First-principles data

tetragonal Li₆Po₂Se (#139) / HSE / calculated bandgap energy 2.80 eV
monoclinic KBa₂ReO₆ (#14) / HSE / calculated bandgap energy 3.51 eV
orthorhombic V₃W₃Al₂ (#25) / r²SCAN / calculated bandgap energy 0.00 eV
monoclinic TiSn₆F₁₆ (#15) / HSE / calculated bandgap energy 3.54 eV
orthorhombic Sc₂Rh₅B₄ (#69) / r²SCAN / calculated bandgap energy 0.00 eV
monoclinic Ce₂Co₂Ge₂C (#12) / HSE / calculated bandgap energy 0.00 eV
Pr4Si3S12 (R3c) / HSE (remark: 4f levels left out) / calculated bandgap energy 2.99 eV
rhombohedral Sr₂Pb₇O₁₆ (#148) / HSE / calculated bandgap energy 0.76 eV
monoclinic CuPuCl₆ (#12) / HSE / calculated bandgap energy 2.49 eV
TiV3In2C2 (P3m1) / r²SCAN / calculated bandgap energy 0.00 eV
C8H5BrN2S (P-1) / r2SCAN+rVV10 / calculated bandgap energy 2.60 eV
orthorhombic BaSrSn₂Sb (#44) / r2SCAN+rVV10 / calculated bandgap energy 0.00 eV
triclinic CsTaSiS₅ (#2) / HSE / calculated bandgap energy 1.65 eV
Rb2PuSnTe4 (P2/m) / HSE / calculated bandgap energy 0.00 eV
C12H20OS4 (P-1) / HSE / calculated bandgap energy 3.91 eV
hexagonal Rb₄Au₆S₅ (#190) / HSE / calculated bandgap energy 2.44 eV